crystal; case; functional; remark; band composition (share of the assigned motion) [%]
α-cristobalite SiO2(101) with a single-silanol density of 4.9 nm⁻²; "band of the Si-I stretch of I bonded to Si (mixed with the skeletal bend at SiH2 bonded to I and O; one mode per cell) at the reacting site after the step O-H* + SiH2I2 → O-SiH2I* + HI, 1.6 nm² cell"; r2SCAN+rVV10; "the product may have lower forms; less sure, as it couples to atoms that were held"; 58
silicon (001) (clean, 2x1 reconstruction); band of the wag of GeH2 bonded to Ge (one mode per cell) at the reacting site after the step Ge2H6(g) → Ge2H5* + H* (at neighbouring atoms of two dimers in one row (bare Si and bare Si)), 2.4 nm² cell; r2SCAN+rVV10; the product may have lower forms; 78